Calculated properties

[r²SCAN+rVV10] amorphous HfO₂ film surface with an areal OH density of 6.7/nm², reaction [C6H5N]H* + Hf(NMe2)4 → [C6H5N]Hf(NMe2)3* + HNMe2 (Hf(NMe2)4 = tetrakis(dimethylamido)hafnium) at a full inhibitor layer of aniline (bound by aniline + OH* → C6H6N* + H2O; 4.2 per nm²), 1.19 nm² cell (remark: an unconfirmed saddle; one patch of a glass that a learned potential made): atoms-in-molecules (AIM) charge of the reacting H atom at the transition state = 0.46 e, atoms-in-molecules (AIM) charge of the reacting Hf atom at the transition state = 2.42 e
[r²SCAN+rVV10] β-Si3N4(0001) with 6.0 OH and 6.0 NH per nm², reaction O-H* + HfCp2Cl2 → O-Hf(C5H5)2Cl* + HCl (HfCp2Cl2 = dichlorobis(cyclopentadienyl)hafnium), 1.50 nm² cell (remark: the saddle may be that of another motion; the slab has a lower form): atoms-in-molecules (AIM) charge of the reacting H atom at the transition state = 0.31 e, atoms-in-molecules (AIM) charge of the reacting Hf atom at the transition state = 2.32 e, atoms-in-molecules (AIM) charge of the reacting Cl atom at the transition state = -0.31 e
[r²SCAN+rVV10] amorphous MoO3 with 4.1 OH per nm² (a model of molybdenum's native oxide), reaction O-H* + hexyne → O-(hexyne·H)* (hexyne = 3-hexyne), 1.46 nm² cell (remark: one patch of a glass that a learned potential made): atoms-in-molecules (AIM) charge of the reacting H atom at the transition state = 0.20 e
[r²SCAN+rVV10] H-passivated Al₀.₂₅Ga₀.₇₅N(0001), except at the reaction site, reaction CH3* + H* → CH4(g) (recombinative desorption) at two neighbouring top atoms (Ga-CH3 and Ga-H), H on three top atoms in four, 1.04 nm² cell (remark: one random arrangement of the alloy): Bader partial charge of the reacting hydrogen atom at the transition state = 0.09 e, Bader partial charge of the reacting carbon atom at the transition state = -0.43 e
[r²SCAN+rVV10] w-CoO(0001) with a bridging OH density of 5.7 × 10¹⁴ cm⁻² (Co native oxide model), reaction [C6H5N]H* + Hf(NMe2)4 → [C6H5N]Hf(NMe2)3* + HNMe2 (Hf(NMe2)4 = tetrakis(dimethylamido)hafnium) at a full inhibitor layer of aniline (bound by aniline + OH* → C6H6N* + H2O; 3.6 per nm²), 1.40 nm² cell: atoms-in-molecules (AIM) charge of the reacting H atom at the transition state = 0.40 e, atoms-in-molecules (AIM) charge of the reacting Hf atom at the transition state = 2.42 e
[r²SCAN+rVV10] bare MgO(100) slab, etch step *OH + *OH → *O + H2O(g) (H2O forming from OH and a neighbouring OH; once the site has reacted with 2 HCl), 1.41 nm² cell (remark: the saddle covers only a later part of the step; charges from the smooth valence density): Bader effective charge of the reacting H atom at the reaction's saddle point = 0.66 e
[r²SCAN+rVV10] amorphous TiO₂ film surface with an areal OH density of 4.1/nm², reaction O-H* + HfCpCl3 → O-HfCl3* + CpH (HfCpCl3 = trichloro(cyclopentadienyl)hafnium), 1.46 nm² cell (remark: one patch of a glass that a learned potential made): atoms-in-molecules (AIM) charge of the reacting H atom at the transition state = 0.41 e, atoms-in-molecules (AIM) charge of the reacting Hf atom at the transition state = 2.52 e
[r²SCAN+rVV10] bare Mo(110) surface, reaction MoCp2H2 → MoH(C5H5)2* + H* (MoCp2H2 = bis(cyclopentadienyl)dihydridomolybdenum), 1.12 nm² cell (remark: the saddle may be that of another motion): atoms-in-molecules (AIM) charge of the reacting H atom at the transition state = -0.46 e